Computed values

HISS gives a Ga dangling bond (backed by two As and one O) with Si in place of the Ga near the interface of Al2O3 on cation-terminated In0.5Ga0.5As(001) (depth 0.3 Å in In0.5Ga0.5As from interface 2, between its lower cation-terminated (001) face and Al2O3) (remark: one site in one model; shallow levels aren't counted) a stable defect charge at E_F − E_V = 0, with E_V that of In0.5Ga0.5As of 2 e and a thermodynamically stable charge state at E_F = E_CBM in In0.5Ga0.5As of 1 e.